Within r2SCAN+rVV10, the 180° domain wall on (010) in polar orthorhombic (Pca21) Hf0.5Zr0.5O2 (with the tetragonal pattern reversed and the polar layers in register, which is locally Pbca, cations ordered in planes that alternate along c, at -2% biaxial strain across the polar axis) (remark: not checked against measurements) is found to have a domain wall formation energy (DWE) of -69.7 mJ/m², a collective domain-wall motion barrier (one step, O crossing the cation plane) of 183.7 mJ/m², a polarization change across the domain wall, with oxygen crossing the cation plane of 131.5 μC cm⁻² and an interfacial expansion normal to the DW of -4 pm.
the 180° wall between polar domains on the (11-20) plane of wurtzite Al0.750In0.250N (armchair polarity-inversion boundary, single sample of random alloy occupancy over 240 sites) was studied in r2SCAN+rVV10 (remark: not checked against measurements), where its domain wall formation energy (DWE) equals 311 mJ/m² and its average activation energy per unit wall area for moving a flat domain wall by one step equals 291 mJ/m².
Within HSE06 on r2SCAN+rVV10 geometries, the 180° wall between polar domains on the (10-10) plane of wurtzite Al0.667Mg0.167Ti0.167N (zigzag inversion domain boundary (IDB*), single random configuration of 216 sites) (remark: not checked against measurements) is found to have a domain wall formation energy (DWE) of 181 mJ/m² and an average activation energy per unit wall area for moving a flat domain wall by one step of 373 mJ/m².
Within HSE06 on r2SCAN+rVV10 geometries, the 180° domain wall on (10-10) in wurtzite Al0.750Gd0.250N (the zigzag inversion boundary IDB*, one random arrangement of 216 sites) (remark: not checked against measurements) is found to have a domain wall formation energy (DWE) of 106 mJ/m² and an average activation energy per unit wall area for moving a flat domain wall by one step of 437 mJ/m².
Within LDA on r2SCAN+rVV10 geometries, the 180° wall between polar domains on the (31-40) plane of wurtzite ZnSe (IDB*, kink density 1 per 3.5 cells, wall displacement via kink migration) (remark: not checked against measurements) is found to have a domain wall formation energy (DWE) of 173.1 mJ/m² and an energy barrier for domain-wall motion by one step, per unit area of 66.4 mJ/m².
the 180° wall between polar domains on the (10-10) plane of wurtzite Al0.926Mg0.037Ti0.037N (zigzag inversion domain boundary (IDB*), single random configuration of 216 sites) was studied in r2SCAN+rVV10 (remark: not checked against measurements), where its domain wall formation energy (DWE) equals 235 mJ/m² and its average activation energy per unit wall area for moving a flat domain wall by one step equals 482 mJ/m².
Within LDA on r2SCAN+rVV10 geometries, the 180° domain wall on (100) in polar orthorhombic (Pca21) ZrO2 (with the tetragonal pattern reversed and the polar layers in register, at -3% biaxial strain across the polar axis) (remark: not checked against measurements) is found to have a domain wall formation energy (DWE) of 88.1 mJ/m² and a collective domain-wall motion barrier (one step, O crossing the cation plane) of 68.6 mJ/m².
Within r2SCAN+rVV10, the 180° domain wall on (100) in polar orthorhombic (Pca21) HfO2 (tetragonal distortion pattern preserved, polar layers aligned, strain perpendicular to the polar axis of 0% along a and +3% along b) (remark: not checked against measurements) is found to have a domain wall formation energy (DWE) of 213.1 mJ/m², a barrier for rigid one-step wall motion, O staying in its cation tetrahedron of 128.6 mJ/m², a polarisation change across the wall, with oxygen remaining in its cation tetrahedron of 99.9 μC cm⁻² and an interfacial expansion normal to the DW of 4 pm.
the 180° domain wall on (10-10) in wurtzite GaN (the zigzag inversion boundary IDB*, at +4% biaxial strain across the polar axis) was studied in HSE06 on r2SCAN+rVV10 geometries (remark: not checked against measurements), where its domain wall formation energy (DWE) equals 245.6 mJ/m² and its energy barrier for domain-wall motion by one step, per unit area equals 417.6 mJ/m².
the 180° wall between polar domains on the (10-10) plane of wurtzite InN (zigzag inversion domain wall, IDB* model) was studied in RPA@r2SCAN on r2SCAN+rVV10 geometries (remark: not checked against measurements; in a short cell, with convergence untested), where its domain wall formation energy (DWE) equals 218 mJ/m² and its energy barrier for domain-wall motion by one step, per unit area equals 380.0 mJ/m².
Within HSE06 on r2SCAN+rVV10 geometries, the 180° wall between polar domains on the (11-20) plane of wurtzite SiC (armchair IDB) (remark: not checked against measurements) is found to have a domain wall formation energy (DWE) of 553.5 mJ/m² and an energy barrier for domain-wall motion by one step, per unit area of 595.9 mJ/m².
the 180° wall between polar domains on the (11-20) plane of wurtzite Al0.833B0.167N (armchair polarity-inversion boundary, single sample of random alloy occupancy over 240 sites) was studied in PBEsol on r2SCAN+rVV10 geometries (remark: not checked against measurements), where its domain wall formation energy (DWE) equals 322 mJ/m² and its average activation energy per unit wall area for moving a flat domain wall by one step equals 267 mJ/m².
the 180° domain wall on (010) in polar orthorhombic (Pca21) Hf0.125Zr0.875O2 (with the tetragonal pattern kept and the polar layers in register, one random arrangement of 216 sites) was studied in HSE06 on r2SCAN+rVV10 geometries (remark: not checked against measurements; a lower form on the path isn't counted), where its domain wall formation energy (DWE) equals 263 mJ/m² and its mean barrier for the wall to move one step, held flat (with oxygen staying in its cation tetrahedron) equals 20 mJ/m².
the 180° domain wall on (11-20) in wurtzite Al0.750Ga0.250N (the armchair inversion boundary, one random arrangement of 240 sites) was studied in LDA on r2SCAN+rVV10 geometries (remark: not checked against measurements), where its domain wall formation energy (DWE) equals 334 mJ/m² and its average activation energy per unit wall area for moving a flat domain wall by one step equals 300 mJ/m².
Within HSE06 on r2SCAN+rVV10 geometries, the 180° wall between polar domains on the (21-30) plane of wurtzite BN (IDB* wall with one kink per 2.5 unit cells, moving by kink propagation, -4% biaxial strain in the basal plane) (remark: not checked against measurements) is found to have a domain wall formation energy (DWE) of 1111.0 mJ/m² and an energy barrier for domain-wall motion by one step, per unit area of 734.2 mJ/m².
the 180° domain wall on (21-30) in wurtzite AlN (an IDB* with a kink every 2½ cells, whose step moves those kinks, at -1% biaxial strain across the polar axis) was studied in HSE06 on r2SCAN+rVV10 geometries (remark: not checked against measurements), where its domain wall formation energy (DWE) equals 296.9 mJ/m² and its energy barrier for domain-wall motion by one step, per unit area equals 219.8 mJ/m².